DFT results

| crystal | system | method | remark | Q_Bader(Fe) at the initial minimum of the migration path [e] | total spin magnetic moment at the initial NEB endpoint [μB] | nearest-neighbor distance of Fe in the initial state of migration [Å] | E_strain(IS) of the amorphous host, migration [eV] |
|---|---|---|---|---|---|---|---|
| interstitial Fe impurity in carbon-doped silicon oxide (SiCOH) with 2 CH3 per 3 Si | in charge state +1, mean value across supercells | DFT (r2SCAN) | the glass is a bond-switching model | 0.84 | 3 | 2.04 | 0.62 |